DFT results

Ca2CdBi2 (Cmc21), (100) surface, 9.5 Å film / LDA / ionization potential: 4.11 eV
Ge1 Hf1 O4 (P4/nbm), (100) facet, 5.1 Å thick film / r²SCAN / ionization potential: 7.68 eV
GeS, Cu substituting for Ge in a sheet, 1 in 16 / HISS (remark: doubtful) / ionization potential: 7.14 eV
Bi1 Si1 Te3, freestanding sheet / LDA / ionization potential: 5.55 eV
Mo2SeTe3 (C2/m), sheet, 2 layers / LDA / ionization potential: 5.35 eV
Rh1 Sb1 Se4 (C2/m), freestanding sheet, 2L / HISS+SOC / ionization potential: 6.42 eV
Al1 La1 O6 Ru2 (Pmn2₁), (110) facet, 8.9 Å thick film / SG4 / ionization potential: 3.82 eV
Au2 Cs1 P1 (Cmcm), (010) facet, 14.4 Å thick film / r²SCAN / ionization potential: 3.24 eV
corundum-type Ga₂O₃, (0001) facet, 4.5 Å thick film / PBEsol+D3 / ionization potential: 6.09 eV
HgN2 (C2/m), (010) surface, 8.7 Å film / LDA / ionization potential: 5.16 eV
K1 Te1 (P6₃/mmc), (112̄0) facet, 5.6 Å thick film / HSE06 / ionization potential: 3.81 eV
Ba2 In2 O5 (C2/m), (001) facet, 5.9 Å thick film / HSE06 / ionization potential: 5.87 eV
ordered GaP₀.₅Sb₀.₅ (I4̄2d), (110) facet, 16.3 Å thick film / HSE06 / ionization potential: 5.28 eV
orthorhombic MgSnN₂, (100) facet, 14.8 Å thick film / GGA-PBEsol / ionization potential: 4.78 eV
Ge1 Mg1 Sr1 (Pnma), (100) facet, 7.8 Å thick film / HISS / ionization potential: 3.57 eV
MgCd2ZnO4 (C2/m), (010) surface, 4.7 Å film / HSE06 / ionization potential: 4.97 eV